Simulation summary

Formula; Symmetry; Functional; Curie temperature (Tc) [K]; Mean-field ordering temperature [K]; Curie-Weiss temperature θCW [K]; Magnon bandwidth [meV]; Quadratic spin-wave dispersion coefficient [meV Å²]; Exchange stiffness [pJ/m]
FeMnTl2Cl6; C2/m; r2SCAN+U+rVV10; 132; 191; -220; 25; 685; 1.1